Relaxed structures from a DFT study of interstitial Be at the threading edge (a-type) dislocation in GaN (P63mc)

They can include metastable forms and reference structures, such as a clean host or a free molecule. Learned potentials proposed many of the starting structures, and made any amorphous part.

The defect in the dipole's cell (BeGa340N340, charge -2), relaxed in r2SCAN:
681
Lattice="27.1075 0 -0.0001 1.6682 27.6389 -0.0003 0 0 10.3674" pbc="T T T"
Ga 19.531 0.133 0.003
Ga 22.91 0.261 0.008
Ga 26.312 0.448 0.006
Ga 2.594 0.611 0.003
Ga 5.977 0.721 0
Ga 17.878 2.888 -0.001
Ga 21.182 2.899 0.002
Ga 24.524 3.014 0.003
Ga 0.795 3.176 0.002
Ga 7.677 3.452 -0.001
Ga 19.545 5.622 -0.001
Ga 22.795 5.663 0
Ga 18.023 8.406 0
Ga 21.147 8.398 0.001
Ga 14.926 8.498 -0.001
Ga 24.274 8.471 0.002
Ga 27.369 8.616 0.002
Ga 11.894 8.682 0
Ga 22.661 11.22 0.003
Ga 25.698 11.358 0.004
Ga 1.589 11.559 0.001
Ga 21.115 13.98 -0.001
Ga 24.122 14.108 0.004
Ga 27.114 14.305 0.004
Ga 2.995 14.52 0.003
Ga 6.043 14.631 0
Ga 25.533 17.052 0.006
Ga 1.434 17.244 0.007
Ga 4.491 17.37 0.004
Ga 7.574 17.4 -0.001
Ga 21.002 19.792 0.002
Ga 26.906 19.964 0.009
Ga 2.893 20.096 0.007
Ga 6.018 20.164 0.002
Ga 21.627 22.132 0.028
Ga 28.263 22.769 0.006
Ga 4.388 22.878 0.003
Ga 22.974 25.103 0.006
Ga 26.404 25.361 0.009
Ga 2.656 25.516 0.005
Ga 5.985 25.623 0
N 18.019 8.409 1.949
N 14.92 8.508 1.947
N 27.379 8.629 1.95
N 11.888 8.702 1.942
N 3.285 8.847 1.935
N 9.048 9.097 1.903
N 6.104 9.215 1.888
N 19.599 11.187 1.94
N 22.658 11.227 1.945
N 16.553 11.261 1.937
N 13.552 11.445 1.936
N 25.695 11.37 1.947
N 1.586 11.577 1.942
N 10.623 11.74 1.927
N 4.529 11.846 1.925
N 7.595 11.913 1.922
N 18.091 14.004 1.922
N 21.111 13.983 1.933
N 24.117 14.116 1.942
N 15.102 14.187 1.925
N 27.107 14.322 1.945
N 12.142 14.443 1.928
N 2.985 14.538 1.94
N 6.041 14.644 1.935
N 9.119 14.614 1.932
N 19.587 16.731 1.894
N 22.559 16.844 1.928
N 16.626 16.907 1.899
N 25.533 17.068 1.947
N 13.667 17.171 1.919
N 1.431 17.259 1.947
N 10.646 17.342 1.931
N 4.489 17.38 1.944
N 7.574 17.409 1.939
N 18.136 19.654 1.876
N 23.889 19.8 1.937
N 15.239 19.898 1.889
N 12.221 20.071 1.924
N 6.016 20.167 1.947
N 9.135 20.158 1.939
N 17.24 22.437 1.905
N 14.008 22.74 1.918
N 10.814 22.865 1.94
N 16.007 25.253 1.948
N 12.607 25.5 1.949
N 19.527 0.119 1.974
N 16.177 0.173 1.964
N 22.923 0.251 1.972
N 12.756 0.403 1.961
N 26.32 0.421 1.967
N 2.598 0.584 1.966
N 9.341 0.636 1.965
N 5.978 0.704 1.969
N 17.875 2.877 1.964
N 21.181 2.884 1.967
N 14.548 2.974 1.964
N 24.53 2.995 1.966
N 0.801 3.149 1.966
N 11.142 3.19 1.967
N 4.216 3.326 1.969
N 7.678 3.443 1.98
N 19.542 5.615 1.96
N 16.291 5.658 1.96
N 22.796 5.654 1.962
N 12.999 5.789 1.965
N 26.086 5.768 1.963
N 2.312 5.934 1.964
N 9.599 6.057 1.976
N 5.736 6.207 1.972
N 21.147 8.4 1.951
N 24.277 8.476 1.953
N 20.96 19.61 2.024
N 26.917 19.974 1.95
N 2.897 20.101 1.95
N 25.044 22.616 1.954
N 28.271 22.761 1.958
N 4.39 22.87 1.956
N 7.607 22.909 1.95
N 19.508 24.958 1.973
N 23.017 25.14 1.974
N 26.424 25.34 1.969
N 2.665 25.495 1.963
N 5.986 25.607 1.961
N 9.287 25.614 1.956
N 21.729 22.378 2.078
Ga 19.536 18.528 2.547
Ga 16.632 18.735 2.535
Ga 15.529 21.718 2.541
Ga 16.199 2.026 2.59
Ga 19.525 1.973 2.594
Ga 22.878 2.084 2.598
Ga 12.809 2.241 2.591
Ga 26.252 2.246 2.599
Ga 2.542 2.418 2.598
Ga 9.375 2.486 2.597
Ga 5.963 2.559 2.598
Ga 17.907 4.72 2.593
Ga 21.175 4.727 2.595
Ga 14.62 4.816 2.592
Ga 24.467 4.829 2.596
Ga 0.686 4.977 2.595
Ga 11.252 5.023 2.599
Ga 4.092 5.161 2.597
Ga 7.727 5.295 2.64
Ga 16.436 7.5 2.594
Ga 19.578 7.459 2.595
Ga 22.733 7.496 2.596
Ga 13.328 7.62 2.595
Ga 25.881 7.603 2.597
Ga 1.874 7.749 2.596
Ga 10.293 7.829 2.6
Ga 4.865 7.951 2.593
Ga 18.056 10.25 2.591
Ga 21.139 10.24 2.594
Ga 24.216 10.318 2.597
Ga 14.999 10.351 2.59
Ga 11.991 10.547 2.59
Ga 27.261 10.47 2.597
Ga 3.151 10.679 2.592
Ga 9.066 10.902 2.593
Ga 6.073 10.99 2.59
Ga 19.596 13.02 2.587
Ga 16.553 13.097 2.581
Ga 22.647 13.064 2.594
Ga 25.667 13.213 2.596
Ga 13.553 13.289 2.582
Ga 1.555 13.418 2.595
Ga 10.59 13.56 2.588
Ga 4.536 13.651 2.595
Ga 7.574 13.712 2.592
Ga 18.072 15.828 2.568
Ga 21.1 15.809 2.587
Ga 15.084 16.026 2.569
Ga 24.1 15.955 2.595
Ga 27.086 16.166 2.597
Ga 12.117 16.276 2.58
Ga 2.986 16.363 2.597
Ga 9.097 16.434 2.589
Ga 6.037 16.462 2.594
Ga 22.491 18.662 2.591
Ga 25.446 18.912 2.597
Ga 13.696 19.011 2.564
Ga 1.38 19.093 2.598
Ga 4.469 19.209 2.595
Ga 7.575 19.237 2.59
Ga 10.662 19.172 2.581
Be 18.062 21.152 2.558
Ga 23.513 21.604 2.594
Ga 26.695 21.795 2.596
Ga 2.799 21.93 2.594
Ga 12.382 21.897 2.569
Ga 6.006 21.998 2.59
Ga 9.2 21.989 2.582
Ga 17.677 24.222 2.557
Ga 21.359 24.176 2.618
Ga 24.777 24.414 2.604
Ga 14.25 24.552 2.564
Ga 28.133 24.581 2.596
Ga 4.346 24.701 2.592
Ga 7.635 24.744 2.587
Ga 10.921 24.696 2.578
Ga 19.512 26.843 2.587
Ga 22.927 26.966 2.598
Ga 16.093 27.084 2.581
Ga 26.328 27.158 2.6
Ga 2.605 27.322 2.596
Ga 12.674 27.334 2.584
Ga 5.975 27.447 2.592
Ga 9.313 27.456 2.589
Ga 7.54 8.403 2.72
Ga 20.659 21.157 3.219
N 18.59 21.281 4.091
N 16.44 7.495 4.54
N 19.58 7.457 4.543
N 22.732 7.495 4.544
N 13.34 7.61 4.537
N 25.873 7.598 4.541
N 1.85 7.736 4.534
N 10.315 7.807 4.53
N 4.824 7.924 4.519
N 7.526 8.119 4.522
N 18.051 10.233 4.534
N 21.14 10.224 4.537
N 14.989 10.331 4.532
N 24.223 10.298 4.539
N 27.268 10.448 4.538
N 11.977 10.524 4.531
N 3.157 10.659 4.53
N 9.046 10.854 4.514
N 6.082 10.954 4.505
N 19.593 12.994 4.525
N 22.661 13.031 4.532
N 16.537 13.072 4.52
N 25.689 13.18 4.536
N 13.532 13.263 4.524
N 1.575 13.391 4.536
N 10.569 13.531 4.522
N 4.55 13.627 4.525
N 7.57 13.688 4.52
N 18.068 15.799 4.501
N 21.121 15.761 4.519
N 24.133 15.908 4.531
N 15.07 16 4.508
N 27.113 16.134 4.538
N 3.005 16.341 4.536
N 12.102 16.252 4.519
N 6.043 16.445 4.531
N 9.09 16.415 4.526
N 19.626 18.47 4.468
N 22.577 18.596 4.511
N 16.652 18.709 4.469
N 25.492 18.873 4.537
N 13.703 18.991 4.508
N 1.404 19.074 4.542
N 4.481 19.198 4.54
N 7.579 19.228 4.535
N 10.664 19.159 4.526
N 23.581 21.579 4.546
N 15.586 21.714 4.503
N 12.399 21.897 4.526
N 6.013 22.001 4.545
N 9.208 21.99 4.538
N 17.683 24.338 4.525
N 14.251 24.575 4.532
N 10.923 24.712 4.542
N 7.638 24.758 4.549
N 16.082 27.135 4.549
N 19.53 2.007 4.56
N 16.194 2.06 4.557
N 22.881 2.115 4.559
N 12.801 2.279 4.557
N 26.253 2.28 4.558
N 2.543 2.45 4.561
N 9.369 2.513 4.566
N 5.965 2.583 4.568
N 17.909 4.737 4.553
N 21.178 4.746 4.553
N 14.62 4.837 4.553
N 24.465 4.849 4.553
N 0.68 4.999 4.553
N 11.25 5.052 4.562
N 4.086 5.187 4.561
N 7.707 5.311 4.593
N 26.722 21.795 4.553
N 2.813 21.933 4.55
N 21.319 24.191 4.585
N 24.776 24.446 4.569
N 28.138 24.607 4.558
N 4.351 24.721 4.554
N 19.517 26.896 4.565
N 22.926 27 4.566
N 26.332 27.198 4.561
N 2.61 27.355 4.559
N 12.668 27.364 4.55
N 5.979 27.472 4.558
N 9.313 27.478 4.555
Ga 18.253 19.624 5.04
Ga 17.394 22.471 5.027
Ga 15.304 19.882 5.141
Ga 19.535 0.141 5.185
Ga 16.181 0.194 5.178
Ga 22.915 0.27 5.193
Ga 12.76 0.429 5.176
Ga 26.313 0.448 5.191
Ga 2.595 0.611 5.187
Ga 5.978 0.721 5.183
Ga 9.346 0.652 5.179
Ga 17.878 2.89 5.182
Ga 21.184 2.902 5.186
Ga 14.55 2.994 5.18
Ga 24.526 3.017 5.187
Ga 0.795 3.176 5.186
Ga 11.144 3.217 5.181
Ga 4.214 3.358 5.183
Ga 7.678 3.451 5.183
Ga 19.545 5.622 5.183
Ga 16.298 5.664 5.18
Ga 22.796 5.663 5.184
Ga 13.007 5.798 5.177
Ga 26.078 5.778 5.182
Ga 2.303 5.945 5.174
Ga 9.597 6.073 5.174
Ga 5.746 6.247 5.168
Ga 18.022 8.405 5.183
Ga 21.147 8.397 5.185
Ga 14.925 8.498 5.183
Ga 24.275 8.47 5.186
Ga 27.37 8.616 5.186
Ga 11.894 8.682 5.184
Ga 3.27 8.826 5.181
Ga 9.009 9.042 5.171
Ga 6.119 9.165 5.161
Ga 19.599 11.179 5.183
Ga 22.662 11.216 5.187
Ga 16.549 11.251 5.18
Ga 13.545 11.428 5.178
Ga 25.7 11.354 5.188
Ga 1.59 11.558 5.185
Ga 10.602 11.714 5.177
Ga 4.54 11.822 5.18
Ga 7.589 11.891 5.178
Ga 18.088 13.999 5.173
Ga 21.118 13.967 5.183
Ga 24.129 14.097 5.189
Ga 15.095 14.176 5.169
Ga 27.117 14.303 5.187
Ga 12.129 14.425 5.174
Ga 2.996 14.52 5.187
Ga 6.044 14.631 5.183
Ga 9.111 14.599 5.18
Ga 19.608 16.724 5.184
Ga 22.579 16.82 5.201
Ga 16.641 16.907 5.15
Ga 25.541 17.047 5.19
Ga 1.438 17.244 5.191
Ga 13.671 17.157 5.162
Ga 10.646 17.329 5.176
Ga 4.493 17.37 5.188
Ga 7.575 17.401 5.183
Ga 21.058 19.521 5.233
Ga 23.907 19.77 5.204
Ga 26.917 19.963 5.196
Ga 2.897 20.097 5.191
Ga 12.25 20.059 5.166
Ga 6.021 20.164 5.186
Ga 9.147 20.153 5.179
Ga 21.809 22.281 5.248
Ga 25.041 22.612 5.213
Ga 14.071 22.731 5.15
Ga 28.266 22.769 5.193
Ga 4.39 22.878 5.187
Ga 7.616 22.915 5.181
Ga 10.838 22.867 5.17
Ga 19.536 24.995 5.19
Ga 22.989 25.14 5.223
Ga 16.028 25.279 5.162
Ga 26.407 25.361 5.196
Ga 2.657 25.516 5.189
Ga 12.624 25.512 5.169
Ga 5.986 25.623 5.184
Ga 9.294 25.626 5.178
N 18.204 19.589 6.976
N 17.312 22.504 7.005
N 12.754 0.406 7.143
N 9.342 0.636 7.148
N 17.875 2.879 7.148
N 14.548 2.975 7.148
N 0.802 3.149 7.149
N 19.542 5.617 7.144
N 16.291 5.659 7.144
N 22.797 5.655 7.145
N 12.999 5.79 7.149
N 26.087 5.769 7.146
N 2.313 5.934 7.148
N 18.019 8.41 7.133
N 21.147 8.4 7.135
N 14.92 8.509 7.131
N 24.278 8.475 7.136
N 27.38 8.628 7.133
N 11.888 8.703 7.126
N 3.285 8.846 7.119
N 9.049 9.098 7.087
N 6.104 9.215 7.071
N 19.6 11.186 7.124
N 22.659 11.224 7.129
N 16.553 11.261 7.121
N 13.553 11.447 7.12
N 25.697 11.367 7.131
N 1.588 11.576 7.126
N 10.624 11.741 7.111
N 4.53 11.846 7.109
N 7.596 11.914 7.106
N 18.092 14.003 7.107
N 21.115 13.975 7.115
N 24.124 14.109 7.127
N 15.105 14.19 7.108
N 27.11 14.319 7.129
N 12.145 14.446 7.113
N 2.988 14.538 7.123
N 6.043 14.644 7.119
N 9.121 14.615 7.116
N 19.596 16.721 7.103
N 22.58 16.833 7.127
N 16.637 16.911 7.083
N 25.543 17.064 7.129
N 13.675 17.176 7.102
N 1.437 17.258 7.13
N 10.651 17.343 7.115
N 4.492 17.38 7.128
N 7.577 17.41 7.123
N 21.021 19.556 7.076
N 23.914 19.799 7.132
N 15.28 19.901 7.08
N 26.928 19.972 7.134
N 2.903 20.101 7.134
N 12.239 20.071 7.107
N 6.022 20.167 7.13
N 9.144 20.158 7.123
N 21.858 22.434 7.1
N 14.042 22.736 7.102
N 28.275 22.76 7.143
N 4.394 22.87 7.139
N 7.613 22.909 7.134
N 10.827 22.863 7.123
N 16.007 25.262 7.13
N 2.666 25.495 7.147
N 12.611 25.498 7.132
N 5.988 25.607 7.144
N 9.289 25.612 7.14
N 19.531 0.129 7.156
N 16.179 0.175 7.15
N 22.929 0.262 7.157
N 26.321 0.422 7.151
N 2.599 0.584 7.15
N 5.979 0.704 7.152
N 21.182 2.887 7.151
N 24.532 2.999 7.15
N 11.142 3.191 7.151
N 4.216 3.326 7.153
N 7.678 3.443 7.164
N 9.599 6.058 7.16
N 5.737 6.207 7.155
N 25.049 22.603 7.155
N 19.509 24.968 7.166
N 23.028 25.168 7.18
N 26.427 25.341 7.152
Ga 19.641 18.549 7.746
Ga 16.675 18.737 7.719
Ga 13.718 19.017 7.749
Ga 15.58 21.722 7.715
Ga 17.679 24.283 7.746
Ga 16.201 2.028 7.774
Ga 19.526 1.977 7.778
Ga 22.88 2.089 7.782
Ga 12.808 2.244 7.775
Ga 26.252 2.247 7.782
Ga 2.542 2.418 7.782
Ga 9.375 2.486 7.78
Ga 5.963 2.559 7.782
Ga 17.907 4.722 7.777
Ga 21.175 4.729 7.779
Ga 14.62 4.817 7.776
Ga 24.468 4.831 7.78
Ga 0.687 4.977 7.779
Ga 11.251 5.024 7.783
Ga 4.092 5.161 7.781
Ga 7.726 5.295 7.823
Ga 16.436 7.5 7.778
Ga 19.578 7.459 7.779
Ga 22.734 7.496 7.78
Ga 13.328 7.62 7.779
Ga 25.882 7.603 7.781
Ga 1.875 7.749 7.78
Ga 10.293 7.83 7.784
Ga 4.866 7.951 7.777
Ga 18.056 10.25 7.775
Ga 21.139 10.24 7.778
Ga 24.218 10.316 7.782
Ga 14.999 10.351 7.774
Ga 11.992 10.548 7.773
Ga 27.263 10.469 7.781
Ga 3.152 10.678 7.776
Ga 9.067 10.903 7.777
Ga 6.074 10.99 7.774
Ga 19.598 13.02 7.771
Ga 16.554 13.098 7.766
Ga 22.651 13.06 7.779
Ga 25.672 13.209 7.781
Ga 13.555 13.291 7.766
Ga 1.558 13.417 7.779
Ga 10.592 13.562 7.772
Ga 4.538 13.651 7.779
Ga 7.576 13.713 7.776
Ga 18.078 15.828 7.759
Ga 21.116 15.802 7.771
Ga 24.113 15.949 7.784
Ga 15.092 16.03 7.752
Ga 27.092 16.164 7.781
Ga 12.124 16.28 7.763
Ga 2.99 16.362 7.781
Ga 9.101 16.435 7.773
Ga 6.04 16.462 7.778
Ga 22.49 18.691 7.791
Ga 25.456 18.91 7.785
Ga 1.386 19.092 7.783
Ga 4.474 19.209 7.779
Ga 7.58 19.238 7.773
Ga 10.674 19.174 7.765
Ga 18.488 21.242 7.819
Ga 23.432 21.598 7.784
Ga 26.691 21.793 7.781
Ga 2.801 21.93 7.777
Ga 12.401 21.898 7.75
Ga 6.009 21.998 7.773
Ga 9.208 21.989 7.765
Ga 21.365 24.091 7.801
Ga 24.772 24.405 7.781
Ga 14.252 24.554 7.751
Ga 28.132 24.579 7.779
Ga 4.346 24.701 7.775
Ga 7.636 24.743 7.77
Ga 10.924 24.695 7.762
Ga 19.526 26.848 7.775
Ga 22.93 26.977 7.79
Ga 16.09 27.095 7.764
Ga 26.327 27.158 7.783
Ga 2.605 27.322 7.78
Ga 12.674 27.334 7.767
Ga 5.976 27.446 7.776
Ga 9.314 27.455 7.772
Ga 7.541 8.404 7.904
N 16.649 18.709 9.649
N 18.559 21.336 9.629
N 19.529 2.002 9.745
N 16.196 2.057 9.741
N 22.878 2.11 9.745
N 12.8 2.282 9.74
N 26.252 2.28 9.742
N 2.543 2.451 9.745
N 9.368 2.515 9.749
N 17.909 4.736 9.737
N 21.177 4.744 9.738
N 14.621 4.837 9.737
N 24.464 4.848 9.737
N 0.679 4.999 9.737
N 11.249 5.053 9.745
N 4.085 5.187 9.744
N 16.441 7.496 9.724
N 19.58 7.457 9.727
N 22.732 7.495 9.728
N 13.34 7.61 9.72
N 25.872 7.598 9.725
N 1.85 7.737 9.718
N 10.315 7.807 9.714
N 4.823 7.924 9.703
N 7.526 8.12 9.706
N 18.051 10.235 9.718
N 21.14 10.226 9.721
N 14.991 10.333 9.716
N 24.222 10.3 9.723
N 27.266 10.449 9.722
N 11.977 10.524 9.714
N 3.156 10.659 9.713
N 9.046 10.854 9.698
N 6.082 10.954 9.689
N 19.594 12.998 9.709
N 22.657 13.037 9.717
N 16.541 13.078 9.705
N 25.683 13.186 9.722
N 13.532 13.262 9.707
N 1.572 13.392 9.72
N 10.569 13.531 9.706
N 4.549 13.628 9.709
N 7.569 13.688 9.704
N 18.073 15.815 9.69
N 21.116 15.771 9.701
N 24.12 15.923 9.721
N 15.067 15.998 9.69
N 27.107 16.136 9.723
N 3.002 16.342 9.72
N 12.1 16.251 9.702
N 6.041 16.445 9.715
N 9.089 16.415 9.71
N 19.638 18.551 9.683
N 22.499 18.65 9.728
N 25.475 18.877 9.725
N 13.695 18.99 9.688
N 1.397 19.075 9.728
N 4.478 19.198 9.724
N 7.577 19.227 9.718
N 10.66 19.158 9.708
N 23.546 21.604 9.743
N 15.538 21.724 9.672
N 26.721 21.795 9.739
N 2.811 21.933 9.734
N 12.378 21.897 9.706
N 6.01 22.001 9.728
N 9.2 21.99 9.72
N 17.653 24.333 9.72
N 24.778 24.451 9.748
N 14.24 24.582 9.717
N 28.136 24.607 9.742
N 4.35 24.721 9.738
N 10.918 24.713 9.726
N 7.636 24.759 9.732
N 16.077 27.142 9.732
N 26.33 27.198 9.745
N 2.609 27.355 9.743
N 12.665 27.368 9.733
N 5.978 27.472 9.742
N 9.311 27.479 9.738
N 5.964 2.583 9.752
N 7.706 5.311 9.777
N 21.306 24.104 9.785
N 19.518 26.88 9.751
N 22.917 26.986 9.758
Ga 6.118 9.165 10.344
Ga 19.617 16.772 10.337
Ga 16.635 16.909 10.331
Ga 13.669 17.157 10.345
Ga 18.217 19.622 10.338
Ga 15.294 19.888 10.315
Ga 12.244 20.059 10.349
Ga 17.287 22.491 10.339
Ga 14.04 22.736 10.329
Ga 16.016 25.289 10.35
Ga 16.181 0.188 10.359
Ga 12.757 0.433 10.361
Ga 9.344 0.655 10.363
Ga 14.551 2.993 10.363
Ga 11.143 3.218 10.364
Ga 4.213 3.359 10.366
Ga 16.298 5.664 10.364
Ga 13.008 5.797 10.36
Ga 26.077 5.778 10.365
Ga 2.302 5.945 10.358
Ga 9.597 6.074 10.357
Ga 5.746 6.248 10.351
Ga 3.27 8.826 10.365
Ga 9.009 9.042 10.355
Ga 19.599 11.183 10.366
Ga 16.551 11.255 10.363
Ga 13.545 11.428 10.362
Ga 10.602 11.713 10.361
Ga 4.54 11.822 10.364
Ga 7.589 11.891 10.362
Ga 18.092 14.011 10.356
Ga 15.095 14.176 10.353
Ga 12.128 14.424 10.357
Ga 9.11 14.599 10.363
Ga 22.557 16.861 10.361
Ga 10.645 17.329 10.359
Ga 23.876 19.791 10.362
Ga 9.144 20.152 10.362
Ga 25.025 22.613 10.363
Ga 7.611 22.915 10.364
Ga 10.826 22.868 10.354
Ga 19.527 24.962 10.362
Ga 12.617 25.517 10.354
Ga 9.291 25.628 10.362
